First-principles data

At the Boltzmann transport at a constant relaxation time (r2SCAN's bands fitted to HSE06's, with spin-orbit coupling) level, sulvanite-type copper tantalum selenide (temperature: 300, bands: hse06, doping: 19) shows a Seebeck coefficient with 10¹⁹ electrons per cm³ at 300 K from the bands alone of -429 μV/K, a conductivity mass with 10¹⁹ electrons per cm³ at 300 K of 1.24 mₑ, a complexity factor with 10¹⁹ electrons per cm³ at 300 K of 3.4, a peak power factor with electrons at 300 K for 10 fs of 15.5 μW/(cm K²), a peak power factor with electrons at 300 K for 10 fs along the best axis of 15.5 μW/(cm K²) and a ratio of the best axis's peak power factor with electrons at 300 K to the worst axis's at that doping of 1.0.
At the a constant relaxation time in r2SCAN level, AuZnPS₄ [I-4] (temperature: 300, doping: 19) shows a Seebeck coefficient with 10¹⁹ electrons per cm³ at 300 K from the bands alone of -156 μV/K and a Seebeck coefficient with 10¹⁹ holes per cm³ at 300 K from the bands alone of 439 μV/K.
At the a constant relaxation time in r2SCAN with spin-orbit coupling level, AlGeTe₃ [R-3] (temperature: 300, doping: 19) shows a Seebeck coefficient with 10¹⁹ electrons per cm³ at 300 K from the bands alone of -330 μV/K and a Seebeck coefficient with 10¹⁹ holes per cm³ at 300 K from the bands alone of 272 μV/K.